DFT results

crystal  space group  case  method  remark  result
amorphous In-Ga-O with In:Ga = 1:5  -  O atom (bonded to 1 In and 2 Ga; 2.99 Å from the defect) at an O vacancy (charge 0; the missing O was bonded to 1 In and 2 Ga; nearest metals Ga at 1.3 Å, Ga at 1.8 Å, In at 2.4 Å, Ga at 3.3 Å and Ga at 3.6 Å)  DFT (r2SCAN)  not checked against measurements; a learned potential made the glass; with the core hole its sign may differ  initial-state O 1s binding-energy shift (relative to its element's mean in the defect-free film) -0.59 eV; initial-state O 1s binding-energy shift (relative to the same atom without the defect) -0.24 eV
Si40C44H60 model of a-SiC:H at 42 at% H  -  reaction Si-CH3 + H2S → Si-SH + CH4 of one molecule with one Si-CH3 bond, bond length 1.87 Å, one bond selected for a low transition-state energy, attacked Si (CN: 1 H, 3 C), leaving C (CN: 3 H, 1 Si) at 107°, 112° and 114° to the Si–C bond  transition-state theory on r²SCAN+rVV10  not checked against measurements; the glass is a bond-switching model; no tunnelling or back reaction  log10 of the prefactor in s⁻¹ (including the zero-point term, 900 °C) 13.8
RuTi  Pm-3m  Ta on Ti's site  optB86b-vdW on r²SCAN geometries  not checked against measurements  solution energy (against bulk Ta and bulk Ti) 0.66 eV
p(2×2) asymmetric-dimer reconstruction of clean Ge(100)  -  surface Ge atom (bonded to 3 Ge, and to Ru of the adsorbate; 0.3 Å below the adsorbate-free surface's top heavy atom) beside intact adsorbed RuCp2, surface coverage 0.78 nm⁻²  HSE06 ΔSCF on r²SCAN+rVV10 geometries  its lab check passed, but had no case like this; partly dissociated, with a bond stretched by over 18%; a 3p hole stands in for the 3d one  core-level Ge 3d5/2 binding energy (from the vacuum level of the adsorbate-free surface, calibrated to one measured line) 33.38 eV; core-level Ge 3d5/2 binding-energy shift (relative to the substrate's own line) -0.44 eV
amorphous Al2O3 with 7.2 OH/nm²  -  band of the Al-O stretch of OH bonded to Al (mixed with the bend of OH bonded to Al; the 2nd highest in wavenumber of 3 such; one mode per cell), in-plane cell area of 1.1 nm²  r²SCAN+rVV10  such values missed their lab check in r2SCAN+rVV10; one small patch, and a learned potential made the glass  harmonic wavenumber 785 cm-1
amorphous In-Ga-Zn oxide (In:Ga:Zn = 3:2:1)  -  H atom (of a hydroxyl; nearest O at 0.965 and 2.20 Å; its O has Zn at 2.01 Å (which has 5 O), Zn at 2.09 Å (6 O), Zn at 2.40 Å (6 O)) at interstitial H (charge -1; as a hydroxyl; nearest metals Zn at 2.4 Å, Zn at 2.6 Å, Ga at 2.7 Å, In at 2.7 Å and In at 3.0 Å)  LAK on r²SCAN geometries  such values missed their lab check, which had only other elements; a learned potential made the glass; metals trap two of the electrons, and in HSE06 such forms are almost never as stable as charge +1; includes a lasting rearrangement of the glass  quadrupole coupling C_Q of ²H 0.297 MHz; field-gradient asymmetry η 0.04
*CO2 → *CO + *O on Ir(211) predosed with oxygen to 5.5 atoms nm⁻²  -  in-plane cell area 1.09 nm²  r²SCAN+rVV10//rev-vdW-DF2  not checked against measurements  reaction energy (each species adsorbed separately) -0.06 eV
4H-polytype SiC(000-1) with a single H on each top C atom, after it has adsorbed 2.0 O per nm²  -  surface area of 0.98 nm² per cell  r²SCAN+rVV10  a rebuilt layer, which a real surface needn't reach; on the hexagonally stacked one of this polytype's two terraces; this method missed its lab check on level shifts  highest occupied level of the slab's upper half (relative to vacuum) -4.65 eV; lowest unoccupied level of the slab's upper half (relative to vacuum) -1.72 eV
non-crystalline In–Ga–Zn oxide with [In]:[Ga]:[Zn] = 4:1:1  -  Ga atom (bonded to 4 O; 2.81 Å from the defect) at interstitial H (charge +1; as a hydroxyl; nearest metals In at 2.4 Å, In at 2.6 Å, In at 2.7 Å, Ga at 2.8 Å and Ga at 2.8 Å)  HSE06 on r²SCAN geometries  such values missed their lab check; a learned potential made the glass; includes a lasting rearrangement of the glass  quadrupole coupling C_Q of ⁷¹Ga -30.6 MHz
ZrB2  P6/mmm  Pd migration by the interstitial mechanism  PBEsol on r²SCAN geometries  not checked against measurements  migration barrier (within the (001) plane) 3.21 eV; upper bound on the migration barrier (in all three dimensions) 3.41 eV; energy of the true interstitial above the lowest form, where it takes a host atom's site 2.87 eV; migration barrier as a true interstitial, never resting on a host atom's site 0.35 eV
Pca2₁ Hf0.5Zr0.5O2 with 6.25% Li on cation sites, compensated by vacancies on 4.69% of O sites  -  at zero stress, single quasirandom Hf15Zr15Li2O61 supercell without domain walls, tensor axes: 1 long axis, 3 along P (P = 0 in fluorite)  r²SCAN+rVV10  not checked against measurements; the polar phase is strongly distorted  elastic constant C44 64 GPa; elastic constant C55 60 GPa; elastic constant C66 78 GPa
α-cristobalite SiO2(101) with 4.9 single silanols per nm²  -  band of the Si-O stretch of OH bonded to Si (mixed with the motion of the slab's own bonds; the higher in wavenumber of 2 such; one mode per cell) at the reacting site after the step Mg-O-H* + HfCl4 → Mg-O-HfCl3* + HCl (earlier: MgCp2 binds at O-H and loses Cp as CpH, then H2O replaces the grafted group's Cp with OH, releasing CpH), 1.6 nm² cell  rev-vdW-DF2  such values missed their lab check in r2SCAN+rVV10; the product may have lower forms  harmonic wavenumber 962 cm-1
hydroxylated m-HfO2(-111) with terminal and bridging OH coverages of 2.3 and 2.3 nm⁻²  -  surface O atom (bonded to 3 Hf, and to Co of the adsorbate; 1.2 Å below the adsorbate-free surface's top heavy atom) beside the adsorbed product of the step Co(CO)3(NO) → Co(CO)2(NO)* + CO, surface coverage 0.76 nm⁻²  r²SCAN on r²SCAN+rVV10 geometries  the product may have lower forms; less sure, as electrons probably drifted into a level that the hole pulls down  Bader charge of O (with the core hole, counting its charge) -0.82 e
otherwise clean pseudomorphic Si0.5Ge0.5(001)-2×1 on Si (−2.0% in-plane strain)  -  reaction GeH3* → GeH2* + H* (decomposition of an adsorbed fragment; the group's H moves to a surface Si atom that is three or more bonds from its site, and its Ge atom bonds to a surface Ge atom that is two bonds from its site) at the two atoms of one dimer (Si-GeH3 and Si-H), A = 2.36 nm² per surface cell  r²SCAN+rVV10  a structure isn't fully relaxed; one random arrangement of the alloy; the reference surface relaxed to a lower form  zero-point correction to the activation barrier -0.11 eV
MgO (magnesium oxide)  -  Ni_{Mg} defect, charge -1, spin 1/2, about D2h symmetry  r²SCAN on HSE06 geometries  -  net spin on all the Mg atoms 0.00 electrons; net spin on all the Ni atoms 0.93 electrons; net spin on all the O atoms 0.07 electrons
the gas-phase protolysis Sn(N(CH3)2)4 + HCl → Sn(N(CH3)2)3Cl + HN(CH3)2  -  -  collision theory for hard spheres 5 Å across  not checked against measurements; no saddle was found, and the real rate may be far lower  log10 of an upper bound on the rate constant in cm³ molecule⁻¹ s⁻¹ (100 °C, high-pressure limit) -9.4; log10 of an upper bound on the rate constant in cm³ molecule⁻¹ s⁻¹ (200 °C, high-pressure limit) -9.4; log10 of an upper bound on the rate constant in cm³ molecule⁻¹ s⁻¹ (300 °C, high-pressure limit) -9.3; log10 of an upper bound on the rate constant in cm³ molecule⁻¹ s⁻¹ (400 °C, high-pressure limit) -9.3
A-lanthanum oxide  -  Sb_{La} defect, spin magnetic moments of 0 and 1 μB in charge states 0 and -1, respectively  DD-r²SCAN  one charge is never the lowest (negative U); the host also self-traps holes; such barriers missed their lab check, and real ones can be far lower  classical capture barrier from the configuration-coordinate curves (hole capture at charge -1) 2.25 eV
non-crystalline In–Ga–Zn oxide with [In]:[Ga]:[Zn] = 3:1:1  -  O atom (bonded to 1 In, 1 Ga and 2 Zn; 2.54 Å from the defect) at an O vacancy with one H 3.9 Å away (charge +1; as H on metal; the missing O was bonded to 1 In and 3 Zn; the metals nearest to the vacant site are Zn at 2.0 Å, Zn at 2.1 Å, Zn at 2.4 Å, In at 2.5 Å and In at 3.0 Å)  DFT (r2SCAN)  not checked against measurements; a learned potential made the glass; without the cell's charged background, about 0.2 eV higher per unit of positive charge; with the core hole its sign may differ  initial-state O 1s binding-energy shift (relative to its element's mean in the defect-free film) 0.12 eV; initial-state O 1s binding-energy shift (relative to the same atom without the defect) 0.34 eV
the reaction W((CH3)3CN)* → W* + (CH3)3CN* on W(110)  -  -  harmonic transition-state theory on RPBE//rev-vdW-DF2  -  log10 of the backward rate constant in s⁻¹ (300 °C, per site at unit coverages) 3.2
SiH2Cl2 adsorbed on the silicon-terminated (112) face of tetragonal WSi2 already covered with 8.0 chlorine atoms per square nanometer  -  in-plane cell area 1.24 nm²  r²SCAN+rVV10//rev-vdW-DF2  the same calculation in rev-vdW-DF2 missed its lab check on clean surfaces; the surface itself rearranges; the layer rearranges into a lower form than its reference; the layer has a lower arrangement that the search missed; may include a further rebuilding of the surface  adsorption energy (negative if bound) -0.34 eV; change in adsorption energy from the clean surface (positive if weaker) 0.05 eV
C2H4* dissociation to 2 CH2* on the Hf/N termination of HfN(100)  -  -  optB88-vdW//rev-vdW-DF2  not checked against measurements  reaction energy (each species adsorbed separately) 0.70 eV
cubic scandium oxide  Ia-3, #206  Mg_{Sc}-V_{O} pair, charge +1, on the Sc site with 6 O at 2.08 to 2.16 Å, atom: Mg with 5 O at 2.00 to 2.11 Å, part of the defect  HSE06 ΔSCF on r²SCAN geometries  such values missed their lab check, which had only other elements; the frozen core may make Mg's shifts 10 to 20% too large  core-level Mg 2p binding-energy shift (relative to Mg on Sc's site at charge -1) 0.46 eV
first transition state in the aqueous oxidation of the Ge-Si bond of GeH2(OH)-SiH3 (a cluster model of SiGe) by H2O2 with F⁻  -  3 further explicit waters, etchant at 1 mol/L, its parts already together, multistep oxidation; at this point: Si-O forms and 2 H transfers  B3LYP-D4/C-PCM  -  Ge-Si distance (bond to the leaving group) 2.392 Å; magnitude of the imaginary frequency 261 cm-1
bond scission in SiIN(C(CH3)(NCH(CH3)2))(CH(CH3)2)* giving iPr-amd* + SiI* on CoSi2(110) with mixed Co/Si termination  -  iPr-amd: N,N'-diisopropylacetamidinate  optB88-vdW//rev-vdW-DF2  not checked against measurements  reaction energy (each species adsorbed separately) -0.57 eV